Calculated properties

Crystal	Symmetry	Case	Theory	Remark	Formation energy E_f [eV]
monoclinic Al8PAs5Sb2	Cm, no. 8	neutral As antisite on the Al site (site 8 of 8), 48-atom supercell, referenced to the pure elements	r2SCAN meta-GGA	-	1.8
cubic Mg2RuH6	Fm-3m, no. 225	neutral Ru vacancy, 72-atom supercell, referenced to the pure elements	SevenNet-l3i5 (machine-learned potential)	doubtful	3.9
rhombohedral Mg5Ta3N8	R-3m, no. 166	neutral N vacancy (next to 3 Mg and 3 Ta), 32-atom supercell, referenced to the pure elements	r2SCAN+D3(BJ)-ATM	-	4.0
rhombohedral RhFeNi2O6	R3, no. 146	neutral Fe antisite on the Rh site, 40-atom supercell, referenced to the pure elements	HSE06 hybrid DFT	doubtful: it includes the strain energy of another functional's geometry	-1.5
monoclinic Sr2CaSnTe4	P2/m, no. 10	neutral Ca vacancy, 32-atom supercell, referenced to the pure elements	r2SCAN meta-GGA	-	5.7
MoSiC2	R3m	neutral C-on-Mo antisite, 28-atom cell, from the pure elements	SevenNet-0 (machine-learned potential)	-	2.7
VPO4F	P-1	neutral P vacancy, 28-atom cell, from the pure elements	HSE06 hybrid DFT	doubtful: it includes the strain energy of another functional's geometry	10.2
CuGaSnSe4	I-4	neutral Se vacancy, 35-atom cell, from the pure elements	DFT-LDA	doubtful: it includes the strain energy of another functional's geometry	1.9